[r2SCAN] Ba₃Ca₃BiSb₂H₃ (R32, rhombohedral): electron effective mass = 0.31 m_e
[r2SCAN] CsZnCdBO₃Cl₂ (R3, rhombohedral): electron effective mass = 0.54 m_e
[LDA] HgZn₄Te₅ (P3m1, trigonal): electron effective mass = 0.06 m_e
[LMBJ] GaAl₄P₄N (P1, triclinic) (remark: doubtful): electron effective mass = 0.36 m_e
[r2SCAN] NaLiCd₂I₆ (Cm, monoclinic): electron effective mass = 0.34 m_e
[MS0] RbInGeBr₆ (P312, trigonal): electron effective mass = 0.87 m_e
[HISS] Li₂GeSe₃ (Cc, monoclinic) (remark: doubtful): electron effective mass = 0.91 m_e
[AM05] RbNaSe (P4/nmm, tetragonal): electron effective mass = 0.24 m_e
[r²SCAN-L] Ti₂SiGeO₈ (I-4m2, tetragonal): electron effective mass = 4.86 m_e
[HSE06] BaScGeF (P4/nmm, tetragonal) (remark: doubtful): electron effective mass = 1.18 m_e
[HLE17] Ag₂Zn₂In₂Te₃Se₃ (P1, triclinic): electron effective mass = 0.11 m_e
[r²SCAN+D3(BJ)] K₂MgZnAu₂Se₄ (C222, orthorhombic) (remark: doubtful): electron effective mass = 0.39 m_e
[r2SCAN] Ba₄P₂IBr (P2/m, monoclinic) (remark: doubtful): electron effective mass = 0.48 m_e
[LDA] LaHI₂ (P6₃/mmc, hexagonal): electron effective mass = 1.00 m_e
[HSE06+D3(BJ)] Al₄S₄BrClI₂ (P1, triclinic) (remark: doubtful): electron effective mass = 0.51 m_e
[PBEsol] Li₃PO₄ (I-42m, tetragonal): electron effective mass = 0.62 m_e
[PBEsol] CsSrIrH6 (F-43m): electron effective mass = 0.94 m_e
[r2SCAN] BeCdPo₂ (Pmn2₁, orthorhombic): electron effective mass = 0.05 m_e
[PBEsol] Mg2Hg2Te3Se (Cm): electron effective mass = 0.07 m_e
[LDA] KHg₂InSe₄ (I222, orthorhombic) (remark: doubtful: it relaxed to a cell whose proportions differ from the given one's by over 8%): electron effective mass = 0.20 m_e
[mBEEF] Cd₂Mg₂ZnSe₅ (R3m, rhombohedral): electron effective mass = 0.18 m_e
[mBEEF] CaY4Se7 (Cm): electron effective mass = 0.58 m_e
[AM05] GaAl₃AsSb₃ (R3m, rhombohedral) (remark: doubtful: the gap is so narrow that the bands may be inverted): electron effective mass = 0.05 m_e
[MGGAC] NaBa₂SbO (P4/mmm, tetragonal): electron effective mass = 0.18 m_e